scalar-relativistic Hartree-Fock gives a single gas-phase pair of neutral Zr and Lu atoms (lowest potential curve found, separated-atom asymptote set to zero) (remark: not checked against measurements) an interaction potential at an internuclear distance of 0.35 Å of 9579.4 eV, an interaction potential at an internuclear distance of 0.4 Å of 6563.3 eV, an interaction potential at an internuclear distance of 0.45 Å of 4623.2 eV, an interaction potential at an internuclear distance of 0.5 Å of 3285.1 eV, an interaction potential at an internuclear distance of 0.6 Å of 1707.6 eV and an interaction potential at an internuclear distance of 0.7 Å of 964.0 eV.
scalar-relativistic MP2 gives a single gas-phase pair of neutral Be and Ne atoms (head-on impact, CM-frame energies, lowest electronic state obtained) (remark: not checked against measurements) a classical turning point at 1 eV of 1.795 Å, a classical turning point at 3 eV of 1.278 Å, a classical turning point at 10 eV of 0.985 Å, a classical turning point at 30 eV of 0.777 Å, a classical turning point at 100 eV of 0.566 Å and a classical turning point at 300 eV of 0.3635 Å.